Computed values

PBE+D3(BJ) run on W2ZrMoTe8 (Pm, no. 6) finished: V/N = 25.0 Å^3/atom